Crystal & Space group & System & Method & Remark & Substitution energy [eV] \\
\hline
Ti5Se8 & C2/m & Br_{Se} (site 3 of 3), 1 in 16 & DFT (PBEsol) & - & 0.19 \\
A7 Sb & - & Ni_{Sb}, 1 in 32 & BEEF-vdW & doubtful: it includes the strain energy of another functional's geometry & 1.17 \\
V5S4 & I4/m & Sn_{V} (7-fold site), 1 in 15 & HSE06 hybrid DFT & - & 5.63 \\
Ca2CuO3 & Immm & Mg_{Cu}, 1 in 5 & PET-OMAD-S (machine-learned potential) & - & -2.54 \\
AgIn3 & Pm-3m & Sn_{In} (10-fold site), 1 in 18 & DFT (PBEsol) & - & 0.01 \\
SrZnGa & P63/mmc & Ag_{Zn}, 1 in 8 & HSE06 hybrid DFT & - & 0.20 \\
BaSr2Pd & Cmcm & Ca substituting for Sr, 1 in 12 & DFT-LDA & doubtful: it includes the strain energy of another functional's geometry & 0.13 \\
BaPdCu5P2 & P4/mmm & As_{P}, 1 in 8 & DFT (PBEsol) & - & 0.29 \\
Cr3Si-type V3As & - & Ti_{V}, 1 in 24 & PET-OMat-S (machine-learned potential) & - & 0.00 \\
ZnGa2O4 & I41/amd & Pd substituting for Ga, 1 in 8 & DFT (PBEsol) & - & 4.45 \\
Ca2BeN2 & I4/mmm & O_{N}, 1 in 10 & SCAN+rVV10 & - & -2.44 \\
B4PAs2Sb & Cm & S_{As} (site 1 of 2), 1 in 12 & DFT (PBEsol) & - & 1.22 \\
In2AlP3 & Pm & Ge_{Al} (site 2 of 2), 1 in 4 & r2SCAN+D3(BJ)-ATM & - & 2.15 \\
ScVO4 & Cmcm & Nb_{V}, 1 in 6 & DFT (PBEsol) & - & -0.41 \\
HgAsP & R3m & Se substituting for P, 1 in 16 & PBEsol+D3(BJ) & doubtful: it includes the strain energy of another functional's geometry & -0.97 \\
Zr2V3Ir & R-3m & Mo_{V}, 1 in 12 & TM & doubtful: it includes the strain energy of another functional's geometry & 0.19 \\